[r²SCAN on r²SCAN+rVV10 geometries] adsorbate-free Cu(111), Co atom (in C6H5CoO; bonded to 6 C, and to 3 Cu of the surface) of the adsorbed product of the step CoCp(CO)2 → Co(C5H5)(CO)* + CO*, surface concentration Γ = 1.14 nm⁻² (remark: not fully relaxed in its magnetic state; the product may have lower forms): net Bader charge of the cobalt atom in the ground state = 0.42 e, Co Bader charge (core-hole state, incl. hole charge) = 0.31 e, Bader electrons gained by the adsorbate upon core-hole creation (overestimates the charge transfer) = 1.00
[r²SCAN on r²SCAN+rVV10 geometries] adsorbate-free Rh(111), Co atom (bonded to 3 C and Co, and to Rh of the surface) of intact adsorbed dicobalt hexacarbonyl tert-butylacetylene, surface concentration Γ = 1.01 nm⁻² (remark: partly dissociated, with a bond stretched by over 18%; at best metastable, as a reacted form is lower): net Bader charge of the cobalt atom in the ground state = 0.49 e, Co Bader charge (core-hole state, incl. hole charge) = 0.35 e, Bader electrons gained by the adsorbate upon core-hole creation (overestimates the charge transfer) = 0.99
[r²SCAN on r²SCAN+rVV10 geometries] adsorbate-free Co(0001), surface Co atom (bonded to 9 Co, and to Ti of the adsorbate; 0.1 Å below the adsorbate-free surface's top heavy atom; one of 2 alike) beside the adsorbed product of the step TiCl3* → TiCl2* + Cl* (earlier: TiCl4 dissociates at its bond to Cl), surface concentration Γ = 1.19 nm⁻² (remark: the product may have lower forms): net Bader charge of the cobalt atom in the ground state = -0.32 e, Co Bader charge (core-hole state, incl. hole charge) = -0.37 e, ground-state μ_spin(Co) = 1.48 Bohr magnetons, Co local magnetic moment (spin part, with core hole) = 0.31 Bohr magnetons
[DFT-r2SCAN] an extra Co atom in hydrogenated amorphous silicon carbonitride (SiCN:H) with 21% H, charge +1, mean over cells (remark: the glass is a bond-switching model): QTAIM charge of Co at the transition state of migration = 0.54 e, total spin magnetic moment at the top of the migration barrier = 1 Bohr magnetons, nearest-neighbor distance of Co at the transition state of migration = 1.70 Å, network deformation energy of the glass in the activated state of the diffusion hop = 1.33 eV
[DFT-r2SCAN] RuSi [Pm-3m], substitutional cobalt impurity at the ruthenium site (Co_Ru) (remark: a structure wasn't relaxed in its final electronic state): q_Bader(Co) = -0.19 e, magnetic moment on the Co atom = 1.16 Bohr magnetons, relaxation volume = -2.6 Å^3, closest Co-Si contact = 2.48 Å, closest Co-Ru contact = 2.90 Å
[DFT-r2SCAN] single Co impurity in organosilicate low-k glass (SiCOH) with one methyl group for each three Si, for q = +2, averaged over cells with only the lowest-energy site of each counted (remark: the glass is a bond-switching model): net atomic charge of Co from Bader analysis = 1.42 e, net spin moment = 3 Bohr magnetons
[r²SCAN on r²SCAN+rVV10 geometries] α-cristobalite SiO2(101) with 4.9 single silanols per nm², Co atom (in CoHS; bonded to S, and to 2 O of the surface) of the adsorbed product of the step O-Co(C5H5)* + H2S → O-Co(SH)* + CpH (earlier: CoCp2 binds at O-H and loses Cp as CpH), coverage 0.61 per nm² (remark: the product may have lower forms): net Bader charge of the cobalt atom in the ground state = 1.12 e, ground-state μ_spin(Co) = 2.57 Bohr magnetons
[DFT-r2SCAN] CuAl2 [I4/mcm], cobalt diffusing by the vacancy mechanism, from substitutional Co on the Al sublattice plus an Al vacancy, the most stable pair having Co on an Cu site: Bader charge on Co at the saddle point = -0.78 e, Co magnetic moment at the saddle point = 1.62 Bohr magnetons, V_rel (saddle point) = -12.2 Å^3, shortest Co–Cu separation in the transition-state geometry = 2.40 Å, shortest Co–Al separation in the transition-state geometry = 2.42 Å
[DFT-r2SCAN] HfC [Fm-3m], cobalt diffusing by the vacancy mechanism, on the C sublattice, in a pair with one C vacancy: Bader charge on Co at the saddle point = -1.03 e, Co magnetic moment at the saddle point = 0 Bohr magnetons, V_rel (saddle point) = 15.3 Å^3, shortest Co–C separation in the transition-state geometry = 1.86 Å, shortest Co–Hf separation in the transition-state geometry = 2.37 Å
[DFT-r2SCAN] IrO2 [P4_2/mnm], cobalt diffusing by the vacancy mechanism, on the Ir sublattice, in a pair with one Ir vacancy: Bader charge of Co in the lowest-energy configuration = 1.60 e, local magnetic moment on Co in the most stable configuration = 2.75 Bohr magnetons, ground-state relaxation volume = -5.5 Å^3, shortest Co–O interatomic distance in the most stable configuration = 1.96 Å